Simulation summary

Formula; Space group; System; Functional; Remark; E_form [eV/atom]; measured
ZrTiSe4; P2/m; sheet, 1 layer; r2SCAN+SOC; doubtful: it includes the strain energy of another functional's geometry; -1.39; -
LiBiCl2Br2; Cmmm, No. 65; -; PBEsol+D3(BJ); -; -1.34; -
SbAs3; R3m; -; AM05; -; 0.01; -
InAlO3; R3m, No. 160; -; LDA; doubtful: it includes the strain energy of another functional's geometry; -2.55; -
NbMoS4; Pmmn, No. 59; -; PBE+D3(BJ); -; -1.08; -
LaOBiS2; -; nanosheet; r2SCAN; doubtful: it includes the strain energy of another functional's geometry; -1.95; -
AlGaN2; Pmn21, No. 31; -; r2SCAN; -; -1.14; -
AuZn; P63/mmc, No. 194; -; PBEsol; -; -0.12; AuZn (Pm-3m): formation enthalpy = -46.1 kJ/mol, or -0.239 eV/atom (298 K)
Ga4Al2SbPAs4; C2; -; PBEsol; -; -0.32; -
MgCdO2; Pm, No. 6; -; MACE-MPA-0 (machine-learned potential); -; -1.91; -
CrBr2Cl; -; nanosheet; SevenNet-l3i5 (machine-learned potential); -; -1.01; -
YInAlGaO6; R3; -; r2SCAN; -; -2.73; -